Simulation summary

* NaLiTa2O6 (space group R3): MACE-MPA-0 (machine-learned potential) B0 103 GPa
* ZrNb3N4 (space group R-3m): PET-MAD-S 1.6 (machine-learned potential) B0 239 GPa
* RuCoGa2 (space group P4/mmm): PET-OMat-S (machine-learned potential) B0 178 GPa
* Cu2InGaO4 (space group P-3m1): r²SCAN B0 153 GPa
* GeS2 (space group Pa-3): LDA B0 90 GPa [lab value: GeS2 (amorphous): bulk modulus 13.5 GPa]
* BaPdO2 (space group P4/mmm): GGA-PBE B0 96 GPa
* AlNO4 (space group P3221): GGA-PBEsol B0 77 GPa
* YReOs2Si2 (space group Cmmm): PET-OMat-S (machine-learned potential) B0 214 GPa
* Fe3Co2Ni (space group P4/mmm): PET-OMat-S (machine-learned potential) B0 164 GPa
* GaBP2 (space group P3m1): GGA-PBE B0 103 GPa
* HfNbGe2O8 (space group I-4): MACE-MPA-0 (machine-learned potential) B0 203 GPa
* Ge5Se4Te (space group C2/m): PET-OMat-S (machine-learned potential) B0 48 GPa
* Sn3GeO8 (space group Cmmm): rigid-ion Morse (force field) B0 229 GPa
* rock-salt TaC (space group Fm-3m): GGA-PBEsol B0 346 GPa [lab value: bulk modulus 283 GPa (rock salt, single crystal, from measured single-crystal elastic constants)]
* rock-salt ScSe (space group Fm-3m): GGA-PBE B0 82 GPa
* BiLaO3 (space group R3c), at 5 GPa: GGA-PBEsol B0 100 GPa
* MnFePd3Ni3 (space group P4mm): MACE-MPA-0 (machine-learned potential) B0 164 GPa
* TiFe2Pd (space group P4mm): MACE-MPA-0 (machine-learned potential) B0 149 GPa
* CsCl-type VMn: GGA-PBEsol B0 266 GPa
* Li2CuO2 (space group C2/c): SevenNet-0 (machine-learned potential) B0 61 GPa
* AgCuAl (space group R3m): PET-OMAD-S (machine-learned potential) B0 114 GPa
* alpha-Ti (space group P63/mmc): GGA-PBE B0 112 GPa [lab value: bulk modulus 106.4 GPa (300 K)]
* LiZnP (space group F-43m): r2SCAN+D3(BJ) B0 73 GPa
* Al2AsSb (space group R3m): PET-OMAD-S (machine-learned potential) B0 57 GPa
* rock-salt InN (space group Fm-3m): LDA B0 181 GPa [lab value: bulk modulus 170 GPa (rocksalt)]
* TaNb2P3 (space group C2/m): PET-OMat-S (machine-learned potential) B0 164 GPa
* HfTiMoN3 (space group P3m1): PET-OMAD-S (machine-learned potential) B0 253 GPa
* AgSbS2 (space group R3m): r²SCAN B0 62 GPa
* rock-salt ZrP: GGA-PBE B0 140 GPa
* InAl2AsSb2 (space group Cm): GGA-PBEsol B0 54 GPa
* LaVMo2 (space group P2/m): PET-OMat-S (machine-learned potential) B0 87 GPa
* In5P3Sb2 (space group I-4m2): GGA-PBEsol B0 55 GPa